DFT results

crystal, symmetry, case, method, computed bandgap energy [eV]
ordered In2.5Ga0.5S4, I-4, -, DFT-LDA, 0.00
ordered Ba0.5Sr0.25Ca0.25O, P2/m, -, DD-r2SCANH, 4.86
Be2Se4TeZn3, Imm2, -, r2SCAN+D4+SOC, 1.86
rock-salt TiC, Fm-3m, "+2% uniaxial strain along [111], other dimensions held", HISS, 0.00
lanthanum lutetium oxide LaLu3O6, Pmn21, biaxially strained by +1% in the (100) plane, r2SCAN+SOC, 2.83
Hf2SSe5Zr, P3m1, at a pressure of 0.5 GPa, HSE06 hybrid DFT, 1.08
intermetallic Ba2CuAu, P63/mmc, -, vdW-DF3-opt1, 0.00
ordered Zr0.5Ti0.5Si, P21/m, -, HISS, 0.00
AlB2N3, P-4m2, biaxially strained by +1.5% in the (001) plane, DFT-LDA, 2.28
AgAuPSbSr2, Cm, -, r2SCAN meta-GGA, 0.00
zirconium chloride (ZrCl4), I-42m, at a pressure of 2 GPa, rVV10, 3.81
cadmium hexafluorozirconate (CdZrF6), Fm-3m, -, HSE06 hybrid DFT, 8.20